First-principles data

Q: What does r2SCAN meta-GGA give for PdClF2 (space group P1, no. 1)?
A: The electron effective mass is 3.30 m_0.